Calculations on perovskite KNbO3 ((110) film at -2% biaxial strain, space group Amm2, pseudocubic axes a ≤ b) with PBEsol on r2SCAN+rVV10 geometries (remark: not checked against measurements) yield a mean K Born charge Z* parallel to a of 1.17 e, a mean Born effective charge Z*_bb of K of 1.17 e, an average Born effective charge of K along the c axis of 1.15 e, a mean Nb Born charge Z* parallel to a of 7.72 e, a mean Born effective charge Z*_bb of Nb of 7.72 e and an average Born effective charge of Nb along the c axis of 8.96 e.